[rVV10] Au4H4SeS3 [Cm], under biaxial strain of -1.6% in the (100) plane: calculated energy band gap = 1.5 eV
[hybrid DFT (HSE06)] MgLuNi2P2 [P-3m1]: average DOS within approximately ±0.2 eV of the Fermi level = 0.214 states/eV per atom